Simulation summary

We ran BEEF-vdW on the (111) face of cesium hexabromotungstate(IV) (Cs2WBr6) [Fm-3m, cubic] (t_film = 18.3 Å) and found that its calculated energy band gap is 0.00 eV.
We ran GAM on zinc at the nickel position in Ni3CuS8 [R-3, rhombohedral] (sublattice concentration 1/6) (remark: doubtful) and found that its electron spin polarization in an energy window around EF is -12.20 %, its total spin magnetic moment of the cell is 3.454 Bohr magnetons and its largest on-site spin moment is 0.798 Bohr magnetons.
When a neutral missing magnesium atom in CaMgF4 [C2/c, monoclinic] (24-site supercell, all Δμ = 0 relative to the elemental phases) is calculated with DFT-PBEsol (remark: doubtful), the E_form is 12.39 eV.
When the (010) surface of BaMg2S3 [Immm] (5.2 Å film) is calculated with HSEsol, the ionisation energy is 6.05 eV.